triclinic N$_7$Ti$_3$Zr$_4$ (P$\bar{1}$), bismuth replacing titanium (site 2 of 2), 1-in-6 replacement / DFT-PBEsol / substitution energy 7.76 eV
ZrPt5As (P4/mmm), Sn substituting for As, 1 in 4 / DFT (r2SCAN) / substitution energy -0.28 eV
Cu3Sn2Bi (P63/mmc), In substituting for Sn, 1 in 12 / DFT (r2SCAN) / substitution energy -0.11 eV
Zr3IrRhAuZn3 (P3), Cd substituting for Zn, 1 in 9 / DFT (LDA) (remark: doubtful: it includes the strain energy of another functional's geometry) / substitution energy 0.43 eV
hexagonal C$_2$Nb$_4$PZn (P$\bar{6}$m2), gold replacing zinc, 1-in-4 replacement / optB88-vdW (remark: doubtful: it includes the strain energy of another functional's geometry) / substitution energy -0.22 eV
triclinic O$_7$TaY$_3$ (P$\bar{1}$), chlorine replacing oxygen (site 1 of 7), 1-in-28 replacement / BEEF-vdW (remark: doubtful: it includes the strain energy of another functional's geometry) / substitution energy 3.59 eV
Ca3Ag8 (Im-3m), In substituting for Ag (6-fold site), 1 in 32 / DFT-PBEsol / substitution energy -0.19 eV
trigonal Al$_5$InN$_3$P$_3$ (P3m1), silicon replacing nitrogen (site 1 of 3), 1-in-12 replacement / BLYP (remark: doubtful: it includes the strain energy of another functional's geometry) / substitution energy 3.27 eV